DFT results

With r2SCAN ΔSCF on r2SCAN+rVV10 geometries, we obtain for a surface Ga atom (bonded to 5 O; 1.7 Å below the adsorbate-free surface's top heavy atom) beside the adsorbed product of the step Hf(NMe2)4 → Hf(NMe2)3* + NMe2* on pristine (010) facet of β-phase Ga₂O₃ (adsorbed at an areal density of 0.73/nm²) (remark: its lab check passed, but had no case like this; the surface is metastable, as it has a lower form; the product may have lower forms) a core-level Ga 2p3/2 binding-energy shift (relative to the substrate's own line) of 0.59 eV, an initial-state part of the Ga 2p3/2 shift (relative to the substrate's own line) of 0.66 eV and a final-state (screening) part of the Ga 2p3/2 shift (relative to the substrate's own line) of -0.07 eV.